Calculated properties

| crystal | symmetry | system | theory | remark | solution energy at the highest saddle point, relative to bulk Ru [eV] |
|---|---|---|---|---|---|
| MoSi2 | I4/mmm | Ru migration by the interstitial mechanism | optB86b-vdW on r²SCAN geometries | not checked against measurements; may not be converged with the cell's size | 7.25 |